At the HSE06 on r2SCAN+rVV10 geometries level, monolayer In2S3 in the α-In2Se3 structure (at +1% biaxial strain, uniform polarization reversal at fixed lattice) (remark: not checked against measurements; not at this method's own saddle) shows a switching barrier of 78.90 meV per 5-atom cell.

According to r2SCAN+rVV10, monolayer Ga2S3 in the α-In2Se3 structure (at -2% biaxial strain, uniform polarization reversal at fixed lattice) (remark: not checked against measurements) has a switching barrier of 124.59 meV per 5-atom cell.